Computed values

ZnPbTi4N2 in P-6m2, +1.6% biaxial strain in the (0001) plane by DFT-HSE06 → V/N 14.3 A^3/atom
V₂CrRuN₄ in P3m1, -3.6% uniaxial strain along [1-100] by DFT-r2SCAN → mean strain normal to the load axis 0.881 %
AuZnAs in P-42m by DFT-HSE06 (remark: doubtful: it includes the strain energy of another functional's geometry) → energy relative to the F4̄3m ordering 36.76 meV per atom
Ta3WGe3 in R3m by DFT-PBEsol (remark: doubtful) → DOS within ~0.2 eV of E_F 0.829 states/eV per atom
LiCu₃ in Pm3̄m by HSE12s → polycrystalline longitudinal elastic wave velocity v_l 4.215 km/s, aggregate shear-wave velocity V_S 2.192 km/s, Debye temperature derived from elastic moduli 315.4 K
Y₂PtZn in P4/mmm, on the lattice of Y2NiZn by DFT-PBEsol → bulk modulus 107 GPa
Fe₂Pd₃Pt₂Ni in Amm2, -1.5% uniaxial strain along [010] by SOGGA (remark: doubtful) → E(ε) − E(0) 2.839 meV per atom
MnFeCoNi in Pmmm by PET-OMat-S (machine-learned potential) → Hill shear modulus 80.53 GPa, VRH Young's modulus 195.5 GPa, highest Γ-point phonon frequency of the simulation cell 286.2 cm^-1, Poisson's ratio (Voigt–Reuss–Hill average) 0.214, polycrystalline longitudinal elastic wave velocity v_l 5.021 km/s, aggregate shear-wave velocity V_S 3.030 km/s [measured: MnFeCoNi (Fm-3m): shear modulus = 77 GPa (polycrystal), Poisson's ratio = 0.22 (polycrystal)]